DFT results

Zr3NiIrAuZn3 (P-6), 197Au Mössbauer spectrum; DFT (r2SCAN); quadrupole splitting (QS) at the Au site 2.02 mm/s; zz component of the Au electric-field-gradient tensor in its principal axis system 19.0 ×10²¹ V/m²; EFG asymmetry (Au) 0.00
interface between Al and AlGaN₂(101̄0); r²SCAN with HSE06 band edges (remark: this method failed its lab check); Ec − EF at the interface 1.39 eV; EF − Ev at the interface 2.79 eV
Hf₄AuC₂Sb (P6̄m2, No. 187); DFT (r2SCAN); bulk-to-shear modulus ratio 3.02
Ca5Si2O8(CO3) (P21/c), O vacancy, site 4e at 0.03 0.15 0.62; r²SCAN with HSE06 band edges (remark: further charges may be stable); ε(+1/+2) − Ev 3.27 eV; Ec − ε(+1/+2) 3.13 eV
Nb₆MnGa (Pm3̄, No. 200); DFT (r2SCAN); mean spins by Hirshfeld partitioning (Mn) 2.99 μB
La4AgAu (P4/mcc); DFT (r2SCAN); zz component of the Au electric-field-gradient tensor in its principal axis system 6.77 ×10²¹ V/m²; EFG asymmetry (Au) 0.00; absolute value of the nuclear quadrupole coupling constant of gold 89.5 MHz; highest Au NQR frequency 44.8 MHz
SrAuSb (P6̄m2, No. 187); r²SCAN+rVV10; absolute value of the nuclear quadrupole coupling constant of gold 511 MHz; highest Au NQR frequency 255 MHz
Cu3Au (P63/mmc); DFT (r2SCAN); absolute value of the nuclear quadrupole coupling constant of gold 50.1 MHz; highest Au NQR frequency 25.1 MHz
Ce₅Cr₂S₁₂ (C2/m, No. 12); DFT (r2SCAN); avg. Bader vol. (Ce) 19.2 Å^3; avg. Bader vol. (Cr) 9.6 Å^3; avg. Bader vol. (S) 27.4 Å^3
Rb₂CaZn₃F₁₂ (R3̄m, No. 166); DFT (r2SCAN); Dsw 396 meV Å²; exchange stiffness coefficient 1.1 pJ/m
Si(111) covered by SiO₂, graded model; r²SCAN with HSE06 band edges (remark: the glass was annealed by switching bonds; this method missed its lab check); valence-band offset ΔEv (barrier for holes) 3.49 eV; internal photoemission barrier 3.68 eV
bowieite (rhodium sesquisulfide); DFT (r2SCAN); electron-polaron mass m_pol 1.2 m_0